Relaxed structures from a DFT study of these cases:
- an N dangling bond (backed by two Al and one Ga) with Se in place of the N near the interface of SiO2 on the polar faces of Al0.25Ga0.75N
- an N dangling bond (backed by two Al and one Ga) near the interface of SiO2 on the polar faces of Al0.25Ga0.75N

They can include metastable forms and reference structures, such as a clean host or a free molecule. Learned potentials proposed many of the starting structures, and made any amorphous part.

A periodic cell (Al20Ga59H5N74O73SeSi33, charge +2), relaxed in r2SCAN:
265
Lattice="11.4786 0 0 -0.4415 11.4701 0 0.8757 -0.6175 24.9292" pbc="T T T"
Se 10.726 9.519 0.23
N 8.448 7.1 0.494
N 2.406 8.791 0.468
N 4.608 11.07 0.613
N 9.42 4.159 0.691
N 3.31 5.693 0.741
N 0.208 6.376 0.709
N 5.446 7.902 0.706
N 1.937 0.431 0.841
N 1.064 3.353 0.837
N 6.239 4.872 0.752
N 7.725 10.343 0.837
N 10.361 1.16 0.908
N 7.23 1.903 0.872
N 4.158 2.696 0.978
Ga 11.188 4.635 1.341
Ga 8.01 5.362 1.273
Ga 1.951 7.017 1.287
Ga 10.228 7.467 1.252
Ga 7.235 8.496 1.305
Ga 4.158 9.28 1.251
Al 1.282 10.094 1.285
Ga 6.761 0.1 1.372
Ga 3.768 0.869 1.352
Al 0.608 1.624 1.44
Ga 9.009 2.414 1.41
Ga 2.8 3.958 1.445
Al 5.032 6.151 1.397
Ga 5.92 3.165 1.517
Al 9.353 10.966 1.487
N 10.282 7.696 3.201
N 4.131 9.222 3.247
N 1.13 9.98 3.184
N 6.782 0.088 3.32
N 3.737 0.851 3.313
N 0.635 1.63 3.311
N 11.187 4.675 3.289
N 8.046 5.437 3.261
N 5.022 6.208 3.297
N 1.989 7.004 3.274
N 7.175 8.478 3.263
N 9.443 10.798 3.325
N 8.986 2.401 3.356
N 5.924 3.199 3.43
N 2.819 3.988 3.378
Ga 10.798 9.495 3.828
Ga 1.96 0.331 3.895
Ga 9.407 4.204 3.938
Al 6.33 4.967 3.943
Al 3.279 5.738 3.925
Ga 0.192 6.462 3.884
Ga 8.514 7.213 3.908
Al 5.441 7.977 3.884
Al 2.406 8.747 3.897
Ga 7.656 10.263 3.94
Ga 4.585 11.017 3.945
Ga 10.341 1.132 3.95
Ga 7.223 1.871 3.987
Ga 4.137 2.652 3.967
Ga 1.048 3.419 3.956
N 1.947 0.337 5.835
N 6.339 4.971 5.836
N 3.246 5.754 5.827
N 5.43 8.024 5.795
N 2.416 8.739 5.821
N 10.79 9.509 5.788
N 10.333 1.11 5.879
N 7.206 1.836 5.921
N 4.127 2.648 5.905
N 1.006 3.438 5.889
N 9.457 4.211 5.886
N 0.198 6.45 5.856
N 8.539 7.245 5.86
N 7.635 10.305 5.891
N 4.611 11.007 5.905
Al 1.942 6.983 6.431
Al 6.778 0.086 6.502
Ga 3.711 0.839 6.494
Ga 0.63 1.62 6.49
Ga 8.993 2.395 6.472
Ga 5.911 3.184 6.504
Ga 2.794 3.958 6.466
Al 11.197 4.695 6.463
Ga 8.093 5.459 6.526
Ga 5.024 6.246 6.518
Ga 10.32 7.746 6.462
Ga 7.187 8.502 6.512
Al 4.155 9.253 6.467
Ga 1.065 10.028 6.464
Ga 9.449 10.773 6.453
N 1.939 6.965 8.336
N 6.775 0.105 8.398
N 3.683 0.887 8.448
N 0.662 1.578 8.433
N 8.993 2.384 8.392
N 2.819 3.922 8.405
N 11.197 4.675 8.353
N 10.293 7.779 8.418
N 4.19 9.232 8.381
N 1.077 10.096 8.432
N 9.458 10.765 8.393
N 5.878 3.227 8.458
N 8.05 5.446 8.482
N 5.072 6.248 8.513
N 7.148 8.48 8.479
Al 4.129 2.675 8.95
Ga 2.392 8.765 8.937
Ga 10.325 1.099 8.992
Ga 7.221 1.908 9.036
Ga 1.045 3.39 9.043
Ga 9.431 4.167 9.028
Ga 3.285 5.69 9.041
Ga 0.136 6.469 8.952
Ga 7.678 10.283 9.017
Ga 4.571 11.043 9.043
Al 1.972 0.369 9.07
Al 6.329 4.951 9.143
Ga 8.533 7.242 9.109
Ga 10.798 9.543 9.1
Al 5.432 8.01 9.167
N 4.085 2.741 10.79
N 10.309 1.119 10.894
N 9.449 4.105 10.942
N 0.158 6.506 10.884
N 2.371 8.695 10.87
N 7.71 10.293 10.931
N 2.003 0.401 11.017
N 7.263 1.92 10.984
N 0.99 3.317 10.994
N 3.208 5.729 11.031
N 4.539 11.03 11.027
N 6.323 4.935 11.106
N 8.546 7.25 11.056
N 10.844 9.592 11.111
Al 1.886 6.968 11.216
N 5.352 8.084 11.159
Ga 6.798 0.115 11.527
Ga 3.817 1.011 11.542
Ga 11.207 4.684 11.535
Al 0.559 1.54 11.582
Al 9.024 2.368 11.578
Ga 5.829 3.086 11.589
Ga 2.757 3.905 11.64
Ga 1.203 10.068 11.63
Ga 9.437 10.838 11.588
Ga 8.154 5.416 11.665
Ga 10.335 7.751 11.743
Ga 7.22 8.548 11.7
Al 3.951 9.347 11.675
Ga 4.981 6.226 11.819
O 5.071 1.954 13.013
O 2.638 9.789 13.108
O 11.721 0.955 13.197
H 2.735 3.795 13.173
O 6.958 -0.067 13.291
O 9.321 2.14 13.265
O 11.394 5.154 13.27
H 10.495 7.866 13.277
O 8.709 5.231 13.37
O 7.551 8.914 13.461
O 4.979 6.034 13.636
O 9.099 11.04 13.733
Si 10.305 1.088 13.98
Si 7.512 10.409 14.051
Si 10.094 5.237 14.208
Si 5.194 2.273 14.627
O 3.244 7.707 14.563
O 6.372 3.414 14.735
Si 2.984 9.293 14.678
O 4.394 10.04 14.862
Si 4.103 6.37 14.954
O 3.707 2.73 15.074
O 10.158 4.011 15.238
O 2.955 5.236 15.204
O 10.077 6.571 15.157
O 5.59 1.018 15.544
O 10.618 1.461 15.515
O 6.916 10.48 15.558
O 1.141 3.234 15.684
Si 2.675 3.75 15.796
O 7.732 5.606 15.841
O 1.881 9.561 15.822
Si 5.362 10.915 15.826
Si 11.061 2.954 16.037
Si 7.101 4.088 16.038
O 4.98 6.601 16.334
Si 8.913 6.688 16.274
O 8.62 8.285 16.497
O 10.896 9.687 16.621
O 8.119 3.031 16.716
O 5.893 4.29 17.101
Si 0.935 9.397 17.154
O 3.011 3.77 17.35
Si 9.454 9.413 17.338
O 4.863 10.555 17.304
O 10.6 3.075 17.591
O 8.587 10.758 17.615
Si 5.538 5.77 17.655
O 9.425 6.182 17.723
O 0.999 7.91 17.845
Si 9.034 2.977 18.07
O 1.407 10.506 18.259
O 6.878 6.291 18.463
Si 3.083 4.594 18.718
O 4.349 5.614 18.728
Si 5.341 -0.447 18.85
O 9.863 8.925 18.834
Si 8.44 0.047 18.945
O 8.845 1.598 18.863
O 1.758 5.51 18.886
Si 8.384 5.785 18.906
O 4.446 0.9 19.03
O 6.863 -0.055 19.143
O 8.53 4.174 19.053
Si 1.332 7.041 19.2
O 4.424 9.737 19.726
Si 1.675 -0.428 19.799
O 3.288 3.412 19.785
O 2.601 7.769 19.877
O 2.12 1.108 20.043
Si 3.577 1.845 20.04
O 11.553 6.898 20.242
Si 9.922 9.844 20.182
O 11.171 10.857 20.218
O 8.87 6.495 20.27
O 8.626 10.79 20.254
Si 3.272 9.034 20.622
O 2.115 10.151 20.819
Si 10.159 7.123 21.026
O 9.986 8.709 21.316
O 4.449 1.943 21.399
O 5.702 -0.257 22.134
O 3.754 8.484 22.073
O 10.094 6.456 22.542
Si 5.27 1.23 22.563
O 5.379 4.194 23.244
O 1.725 7.278 23.234
O 6.107 8.647 23.239
O 6.521 1.954 23.314
O 11.506 4.298 23.287
O 10.204 1.946 23.373
O 8.815 4.177 23.414
O 2.779 4.628 23.366
O 7.366 6.24 23.373
O 8.153 -0.577 23.536
O 1.543 0.726 23.464
Si 2.934 8.301 23.48
O 10.226 10.401 23.494
O 4.65 6.609 23.574
O 8.72 8.282 23.627
O 2.471 9.877 23.601
Ga 5.957 10.393 23.559
O 4.115 0.882 23.718
Ga 7.051 3.725 23.718
Ga 1.25 5.561 23.664
Si 8.941 6.676 23.659
Si 10.235 3.488 23.798
Ga 11.273 0.605 23.851
Si 4.215 5.046 23.87
Si 6.143 7.221 23.862
Si 2.826 -0.042 23.996
Si 8.796 9.832 23.984
H 1.989 2.758 24.741
H 8.06 1.261 24.775
H 5.091 2.107 24.891

A periodic cell (Al20Ga59H5N74O73SeSi33, charge +2), relaxed in r2SCAN:
265
Lattice="11.4786 0 0 -0.4415 11.4701 0 0.8757 -0.6175 24.9292" pbc="T T T"
N 8.463 7.158 0.441
N 9.455 4.185 0.641
N 2.532 8.778 0.553
N 6.275 4.874 0.729
N 3.332 5.669 0.711
N 0.251 6.374 0.695
N 5.461 7.886 0.736
N 4.646 11.112 0.678
N 1.952 0.401 0.768
N 1.107 3.357 0.807
N 10.447 1.247 0.913
N 7.287 1.894 0.868
N 7.65 10.278 0.915
N 4.19 2.676 0.972
Ga 10.297 7.571 1.119
Al 1.32 10.055 1.211
Ga 11.218 4.639 1.348
Ga 8.053 5.388 1.255
Ga 2.006 7.021 1.315
Ga 4.211 9.311 1.349
Al 9.293 11.071 1.325
Ga 3.772 0.864 1.4
Al 0.687 1.633 1.449
Ga 9.049 2.467 1.418
Al 5.053 6.125 1.411
Ga 7.233 8.444 1.385
Ga 6.758 0.131 1.467
Ga 5.957 3.162 1.511
Ga 2.84 3.94 1.455
N 10.313 7.732 3.087
N 1.143 9.974 3.108
N 8.078 5.443 3.227
N 9.484 10.8 3.163
N 3.759 0.848 3.328
N 0.688 1.636 3.297
N 9.018 2.409 3.339
N 11.215 4.677 3.269
N 5.043 6.206 3.292
N 2.021 7 3.268
N 7.196 8.464 3.295
N 4.175 9.232 3.295
N 6.814 0.103 3.366
N 5.953 3.203 3.414
N 2.85 3.989 3.368
Ga 10.818 9.509 3.785
Ga 1.981 0.318 3.904
Ga 10.38 1.127 3.912
Ga 9.438 4.211 3.944
Al 6.362 4.97 3.948
Al 3.303 5.735 3.945
Ga 0.205 6.48 3.86
Ga 8.567 7.212 3.896
Al 5.465 7.968 3.931
Al 2.423 8.754 3.893
Ga 7.707 10.264 3.926
Ga 7.258 1.892 4.013
Ga 4.167 2.657 3.987
Ga 1.077 3.427 3.968
Ga 4.613 11.027 3.997
N 10.807 9.516 5.736
N 1.968 0.333 5.824
N 10.355 1.105 5.832
N 6.364 4.975 5.827
N 3.268 5.755 5.826
N 0.215 6.456 5.819
N 8.573 7.244 5.831
N 5.451 8.02 5.813
N 2.432 8.744 5.801
N 7.231 1.845 5.924
N 4.15 2.651 5.905
N 1.026 3.442 5.88
N 9.48 4.214 5.87
N 7.669 10.31 5.863
N 4.634 11.011 5.925
Al 1.958 6.986 6.43
Al 6.808 0.09 6.511
Ga 3.727 0.843 6.515
Ga 0.647 1.619 6.492
Ga 9.025 2.396 6.476
Ga 5.935 3.192 6.526
Ga 2.811 3.96 6.488
Al 11.218 4.702 6.466
Ga 8.119 5.464 6.538
Ga 5.045 6.241 6.544
Ga 10.345 7.754 6.46
Ga 7.22 8.503 6.515
Al 4.171 9.252 6.484
Ga 1.079 10.026 6.467
Ga 9.477 10.777 6.454
N 11.213 4.678 8.34
N 1.954 6.966 8.318
N 6.795 0.107 8.393
N 3.696 0.89 8.449
N 0.678 1.579 8.421
N 9.015 2.386 8.382
N 2.834 3.924 8.407
N 10.314 7.781 8.398
N 4.203 9.232 8.382
N 1.093 10.097 8.419
N 9.478 10.768 8.377
N 5.895 3.231 8.461
N 8.065 5.447 8.476
N 5.087 6.246 8.516
N 7.168 8.482 8.464
Ga 2.403 8.759 8.943
Ga 10.341 1.1 8.999
Ga 7.241 1.911 9.044
Al 4.141 2.681 8.965
Ga 9.45 4.17 9.038
Ga 0.15 6.471 8.964
Ga 7.697 10.284 9.019
Al 1.983 0.371 9.079
Ga 1.053 3.396 9.062
Ga 3.293 5.693 9.058
Ga 8.553 7.244 9.118
Ga 10.811 9.543 9.105
Ga 4.587 11.045 9.051
Al 6.347 4.956 9.162
Al 5.451 8.012 9.172
N 4.103 2.737 10.79
N 10.323 1.12 10.894
N 9.452 4.109 10.941
N 0.177 6.494 10.882
N 2.383 8.69 10.868
N 7.724 10.292 10.926
N 2.013 0.397 11.019
N 7.275 1.92 10.985
N 1.006 3.316 10.999
N 3.219 5.73 11.032
N 8.567 7.245 11.05
N 4.549 11.029 11.027
N 6.329 4.94 11.115
N 10.855 9.585 11.092
Al 1.894 6.961 11.232
N 5.367 8.084 11.153
Ga 6.815 0.113 11.523
Ga 3.829 1.015 11.547
Al 0.571 1.543 11.59
Al 9.04 2.374 11.571
Ga 5.837 3.086 11.592
Ga 11.213 4.679 11.55
Ga 1.205 10.059 11.626
Ga 9.457 10.834 11.575
Ga 2.767 3.898 11.667
Ga 8.176 5.412 11.675
Ga 7.244 8.538 11.69
Al 3.965 9.343 11.668
Ga 4.987 6.225 11.828
Ga 10.355 7.746 11.765
O 5.066 1.95 13.022
O 2.624 9.77 13.113
O 11.721 0.958 13.205
H 2.808 3.793 13.183
O 6.945 -0.089 13.288
O 9.314 2.134 13.26
O 11.365 5.161 13.286
H 10.56 7.869 13.278
O 8.667 5.247 13.394
O 7.562 8.896 13.454
O 4.938 6.085 13.654
O 9.097 11.033 13.726
Si 10.297 1.084 13.976
Si 7.515 10.392 14.032
Si 10.055 5.246 14.212
Si 5.174 2.263 14.635
O 3.168 7.702 14.641
Si 2.942 9.294 14.692
O 6.332 3.424 14.756
O 4.362 10.026 14.879
Si 4.059 6.371 14.978
O 3.685 2.687 15.104
O 10.118 4.012 15.245
O 2.941 5.211 15.229
O 10.041 6.568 15.188
O 5.599 1.005 15.541
O 10.585 1.454 15.519
O 6.913 10.453 15.542
O 1.105 3.221 15.681
Si 2.645 3.719 15.79
O 1.823 9.607 15.825
Si 5.365 10.9 15.804
O 7.676 5.622 15.888
Si 11.021 2.953 16.031
Si 7.056 4.102 16.055
Si 8.877 6.694 16.284
O 4.929 6.598 16.369
O 8.575 8.294 16.526
O 10.817 9.764 16.636
O 8.076 3.05 16.743
O 5.846 4.28 17.126
Si 0.854 9.411 17.131
Si 9.384 9.441 17.349
O 4.894 10.543 17.298
O 2.959 3.721 17.356
O 10.563 3.065 17.597
Si 5.471 5.752 17.681
O 0.841 7.884 17.746
O 8.491 10.764 17.657
O 9.369 6.208 17.754
Si 9.001 2.994 18.082
O 1.345 10.447 18.309
O 6.799 6.274 18.518
Si 2.992 4.57 18.703
O 4.269 5.574 18.746
Si 5.286 -0.409 18.817
O 1.653 5.486 18.833
O 4.396 0.953 18.92
O 8.787 1.621 18.891
Si 8.323 5.797 18.918
O 9.82 8.966 18.856
Si 8.362 0.078 18.976
O 8.512 4.192 19.086
Si 1.236 7.03 19.085
O 6.789 -0.025 19.217
O 2.55 7.777 19.637
O 4.297 9.819 19.719
Si 1.633 -0.485 19.85
O 3.148 3.395 19.799
Si 3.564 1.848 19.998
O 2.172 1.011 20.14
O 11.515 6.951 20.226
Si 9.87 9.899 20.185
O 8.808 6.547 20.277
O 8.565 10.824 20.289
O 11.112 10.919 20.257
Si 3.18 8.961 20.519
O 1.975 9.992 20.871
Si 10.11 7.184 20.988
O 4.551 1.982 21.286
O 9.963 8.772 21.346
O 3.685 8.212 21.858
O 5.705 -0.223 22.186
Si 5.268 1.283 22.52
O 10.044 6.528 22.528
O 5.423 4.303 23.199
O 11.496 4.341 23.214
O 1.557 0.286 23.287
O 10.332 1.923 23.339
O 6.508 1.988 23.317
O 2.792 4.678 23.267
O 7.295 6.291 23.338
O 8.823 4.142 23.368
O 1.874 7.432 23.537
Si 3.535 8.272 23.488
O 5.559 8.694 23.49
O 7.73 10.854 23.521
O 4.034 1.055 23.635
O 4.562 6.654 23.605
Si 8.889 6.724 23.632
O 8.504 8.318 23.562
O 3.126 9.891 23.585
Ga 5.935 10.502 23.649
Ga 7.06 3.724 23.712
Ga 1.271 5.516 23.709
Si 10.259 3.481 23.755
Si 2.961 -0.121 23.921
Ga 11.384 0.591 23.885
Si 4.21 5.03 23.865
Si 6.113 7.246 23.937
Si 8.724 9.791 24.111
Se 0.554 8.579 24.229
O 10.278 10.284 24.171
H 2.057 2.767 24.714
H 8.103 1.238 24.773
H 5.103 2.06 24.884

A periodic cell (Al20Ga59H5N74O73SeSi33, charge +1, net moment 1 μB), relaxed in r2SCAN:
265
Lattice="11.4786 0 0 -0.4415 11.4701 0 0.8757 -0.6175 24.9292" pbc="T T T"
Se 10.705 9.537 0.221
N 2.396 8.805 0.445
N 8.441 7.091 0.492
N 4.616 11.074 0.59
N 9.417 4.157 0.681
N 6.236 4.872 0.74
N 3.305 5.7 0.726
N 0.199 6.386 0.689
N 5.443 7.902 0.694
N 1.935 0.446 0.824
N 1.06 3.36 0.826
N 7.72 10.337 0.84
N 10.359 1.164 0.909
N 7.229 1.902 0.864
N 4.153 2.702 0.96
Ga 10.21 7.448 1.247
Ga 4.157 9.285 1.236
Ga 3.773 0.875 1.338
Ga 11.186 4.642 1.336
Ga 8.005 5.354 1.276
Ga 1.945 7.024 1.275
Ga 7.226 8.488 1.311
Al 1.291 10.115 1.272
Ga 6.756 0.102 1.376
Al 0.608 1.635 1.44
Ga 9.004 2.42 1.415
Ga 2.798 3.964 1.437
Al 5.027 6.153 1.389
Ga 5.915 3.165 1.51
Al 9.337 10.98 1.504
N 10.276 7.704 3.181
N 4.127 9.226 3.228
N 1.124 9.985 3.161
N 6.779 0.091 3.313
N 3.735 0.854 3.295
N 0.632 1.636 3.303
N 11.182 4.679 3.276
N 8.042 5.438 3.252
N 5.018 6.211 3.284
N 1.985 7.009 3.255
N 7.169 8.48 3.258
N 9.436 10.804 3.326
N 8.982 2.404 3.35
N 5.92 3.202 3.418
N 2.816 3.992 3.364
Ga 10.793 9.5 3.828
Ga 1.958 0.338 3.891
Ga 9.404 4.207 3.941
Al 6.326 4.969 3.942
Al 3.274 5.742 3.92
Ga 0.187 6.467 3.881
Ga 8.509 7.215 3.909
Al 5.435 7.979 3.881
Al 2.401 8.752 3.887
Ga 7.648 10.265 3.946
Ga 4.58 11.02 3.943
Ga 10.339 1.14 3.957
Ga 7.218 1.875 3.989
Ga 4.133 2.656 3.965
Ga 1.043 3.427 3.955
N 1.946 0.339 5.823
N 6.336 4.973 5.828
N 3.243 5.756 5.814
N 0.196 6.45 5.842
N 8.536 7.246 5.849
N 5.426 8.025 5.785
N 2.414 8.741 5.803
N 10.789 9.51 5.776
N 10.332 1.114 5.873
N 7.203 1.839 5.914
N 4.124 2.65 5.894
N 1.004 3.441 5.878
N 9.455 4.214 5.877
N 7.631 10.308 5.885
N 4.609 11.009 5.895
Al 1.939 6.984 6.428
Al 6.775 0.089 6.504
Ga 3.708 0.841 6.495
Ga 0.629 1.623 6.493
Ga 8.992 2.398 6.476
Ga 5.908 3.188 6.508
Ga 2.79 3.961 6.47
Al 11.195 4.696 6.465
Ga 8.091 5.461 6.532
Ga 5.02 6.246 6.521
Ga 10.318 7.747 6.463
Ga 7.184 8.503 6.516
Al 4.152 9.254 6.465
Ga 1.065 10.029 6.462
Ga 9.447 10.776 6.454
N 11.197 4.672 8.343
N 1.94 6.964 8.321
N 6.773 0.108 8.391
N 3.683 0.887 8.44
N 0.665 1.578 8.426
N 8.992 2.385 8.387
N 2.821 3.922 8.398
N 10.294 7.776 8.404
N 4.189 9.232 8.373
N 1.079 10.096 8.421
N 9.457 10.766 8.384
N 5.877 3.229 8.453
N 8.049 5.445 8.476
N 5.071 6.248 8.506
N 7.147 8.481 8.47
Ga 2.39 8.759 8.933
Ga 10.323 1.1 8.989
Ga 7.221 1.91 9.039
Al 4.127 2.678 8.954
Ga 9.432 4.168 9.034
Ga 3.282 5.689 9.047
Ga 0.134 6.468 8.955
Ga 7.676 10.283 9.014
Ga 4.571 11.044 9.043
Al 1.971 0.369 9.067
Ga 1.043 3.394 9.053
Al 6.332 4.953 9.148
Ga 8.533 7.242 9.114
Ga 10.794 9.54 9.094
Al 5.433 8.01 9.165
N 4.096 2.732 10.786
N 10.315 1.118 10.888
N 9.446 4.105 10.94
N 0.166 6.492 10.874
N 2.373 8.687 10.864
N 7.711 10.292 10.925
N 2.007 0.392 11.01
N 7.268 1.918 10.983
N 1.003 3.312 10.993
N 3.212 5.726 11.027
N 8.553 7.245 11.049
N 4.544 11.026 11.025
N 6.327 4.936 11.105
N 10.845 9.582 11.087
Al 1.885 6.957 11.216
N 5.356 8.082 11.15
Ga 6.808 0.113 11.526
Ga 3.821 1.009 11.533
Ga 11.209 4.676 11.536
Al 0.565 1.541 11.575
Al 9.034 2.369 11.568
Ga 5.832 3.085 11.586
Ga 1.196 10.056 11.606
Ga 9.449 10.832 11.562
Ga 2.76 3.895 11.664
Ga 8.173 5.411 11.671
Ga 7.233 8.54 11.689
Al 3.955 9.34 11.667
Ga 4.985 6.219 11.812
Ga 10.344 7.743 11.757
O 5.078 1.962 13.025
O 2.657 9.764 13.109
O 11.729 0.956 13.191
H 2.81 3.787 13.181
O 6.961 -0.074 13.292
O 9.319 2.128 13.258
O 11.402 5.152 13.27
H 10.551 7.861 13.27
O 8.704 5.263 13.384
O 7.554 8.903 13.454
O 4.984 6.052 13.636
O 9.108 11.03 13.729
Si 10.309 1.08 13.969
Si 7.523 10.399 14.037
Si 10.093 5.243 14.198
Si 5.209 2.272 14.636
O 3.25 7.704 14.615
Si 2.996 9.291 14.683
O 6.382 3.419 14.751
O 4.401 10.045 14.878
Si 4.123 6.367 14.964
O 3.731 2.711 15.122
O 10.155 3.997 15.219
O 2.986 5.229 15.232
O 10.101 6.554 15.185
O 5.627 1.018 15.55
O 10.625 1.453 15.507
O 6.938 10.466 15.553
O 1.151 3.23 15.668
Si 2.686 3.741 15.801
O 1.887 9.577 15.824
Si 5.39 10.914 15.823
O 7.745 5.598 15.886
Si 11.067 2.953 16.012
Si 7.114 4.082 16.053
O 5.016 6.596 16.339
Si 8.94 6.674 16.287
O 8.631 8.272 16.517
O 10.902 9.69 16.632
O 8.127 3.017 16.732
O 5.907 4.275 17.123
Si 0.945 9.407 17.152
Si 9.46 9.406 17.343
O 4.906 10.558 17.311
O 2.981 3.76 17.368
O 10.619 3.072 17.577
O 8.588 10.748 17.629
Si 5.558 5.763 17.661
O 9.445 6.187 17.749
O 1.02 7.926 17.858
Si 9.06 2.974 18.069
O 1.41 10.52 18.26
O 6.887 6.276 18.494
Si 3.088 4.598 18.721
O 4.353 5.617 18.722
O 9.878 8.925 18.844
Si 5.363 -0.437 18.851
O 8.881 1.597 18.873
O 1.77 5.522 18.91
Si 8.4 5.779 18.919
Si 8.455 0.053 18.954
O 4.451 0.9 19.025
O 8.559 4.167 19.064
O 6.878 -0.03 19.167
Si 1.349 7.055 19.21
O 4.446 9.745 19.73
Si 1.686 -0.413 19.797
O 3.309 3.424 19.797
O 2.615 7.784 19.897
O 2.128 1.124 20.042
Si 3.591 1.854 20.036
Si 9.936 9.846 20.186
O 11.188 10.857 20.234
O 8.882 6.491 20.288
O 11.568 6.914 20.253
O 8.642 10.793 20.265
Si 3.29 9.053 20.629
O 2.139 10.176 20.816
Si 10.172 7.127 21.033
O 9.994 8.715 21.328
O 4.47 1.941 21.391
O 5.733 -0.258 22.12
O 3.76 8.521 22.093
O 10.114 6.452 22.549
Si 5.291 1.221 22.552
O 5.372 4.181 23.239
O 1.708 7.288 23.218
O 6.147 8.648 23.228
O 6.535 1.95 23.314
O 11.512 4.28 23.28
O 2.778 4.644 23.349
O 10.199 1.933 23.366
O 8.818 4.175 23.403
O 7.372 6.234 23.364
O 1.541 0.756 23.453
Si 2.902 8.323 23.471
Ga 6.002 10.397 23.536
O 7.772 10.886 23.507
Ga 1.242 5.568 23.648
O 4.665 6.607 23.555
O 8.744 8.266 23.63
O 2.4 9.887 23.589
O 10.293 10.347 23.563
O 4.122 0.869 23.697
Ga 7.048 3.723 23.713
Si 8.947 6.656 23.657
Si 10.235 3.48 23.792
Si 6.151 7.222 23.85
Ga 11.28 0.612 23.868
Si 4.216 5.051 23.856
Si 2.819 -0.028 23.981
Si 8.81 9.806 24.001
H 1.983 2.765 24.731
H 8.059 1.263 24.767
H 5.088 2.116 24.874
